{"compound": "4H-SiC", "system": "Co substitutional on Si, 4H polytype, hexagonal (h) Si site, charge +1, no free-carrier scattering, 1e20 defects/cm³, averaged over directions", "method": "PBEsol (partly with r2SCAN force constants) + T-matrix and Boltzmann transport", "remark": "the same calculation in r2SCAN missed its lab check on dopants that give free carriers; the defect's scattering is probably a little low; from a small supercell, whose images affect the defect strongly", "lattice thermal conductivity κL at 200 K [W/(m·K)]": 395, "lattice thermal conductivity κL at 400 K [W/(m·K)]": 158, "lattice thermal conductivity κL at 600 K [W/(m·K)]": 104}